First-principles data

We ran r2SCAN+rVV10 with HSE06 band edges on Pd3Sn(111) on top of hexagonal MoS2(0001) (remark: this method failed a lab check: a barrier's change between two metals on one substrate) and found that its n-SBH is 0.57 eV and its p-SBH is 0.88 eV.
We ran r2SCAN+rVV10 on the hexagonal C(0001)/PtSi(101) interface and found that its ideal work of separation (W_sep) is 0.46 J/m2, its minimum atom–atom distance between film and substrate is 3.36 Å and its contact potential difference V_CPD is -1.13 eV.
When monolayer MoSSe (Se side down) on TiN(100) is calculated with r2SCAN+rVV10, the unrelaxed W_sep is 0.627 J/m2, the height of the monolayer above the substrate surface is 3.08 Å, the contact work function is 2.864 eV and the change in vacuum level upon adsorption of the 2D material is 1.780 eV.
We ran r2SCAN on VGe2 on top of Si(110) and found that its interfacial energy per unit area (γ_int) is 0.81 J/m2.
We ran HSE06 on GaP(110) on a CuInS2(110) substrate and found that its valence band offset E_v(GaP) − E_v(CuInS2) is 0.00 eV.
When Cr on top of H-terminated diamond(111) is calculated with r2SCAN, the interfacial energy per unit area (γ_int) is 2.54 J/m2.
We ran r2SCAN+rVV10 with HSE06 band edges on Cu2O(110) on a cubic ZnS(110) substrate and found that its valence band offset E_v(Cu2O) − E_v(ZnS) is 1.50 eV and its conduction band offset E_c(Cu2O) − E_c(ZnS) is 0.05 eV.
When the Nb6C5(110)/Ta3N5(001) interface is calculated with r2SCAN+rVV10 (remark: this method failed a lab check: work of separation), the ideal work of separation (W_sep) is 3.50 J/m2.
We ran r2SCAN+rVV10 on the K(110)/Bi2Al4O9(001) interface (remark: this method failed a lab check: work of separation) and found that its ideal work of separation (W_sep) is 1.13 J/m2.
When TaN(10-11) (P-6m2) on top of CaMg2Sb2(0001) is calculated with r2SCAN+rVV10 with HSE06 band edges (remark: this method failed a lab check: a barrier's change between two metals on one substrate), the n-SBH is 0.36 eV and the p-SBH is 0.81 eV.
When crystalline HfTaC2 on amorphous HfO2 with 2 O/nm² between them is calculated with r2SCAN (remark: a learned potential made the glass; this method failed its lab check), the WF_eff is 4.875 eV.
We ran r2SCAN+rVV10 with HSE06 band edges on SrGd2O4(100) on an Y2Ge2O7(100) substrate (remark: 4f levels left out) and found that its valence band offset E_v(SrGd2O4) − E_v(Y2Ge2O7) is 2.30 eV and its conduction band offset E_c(SrGd2O4) − E_c(Y2Ge2O7) is 1.56 eV.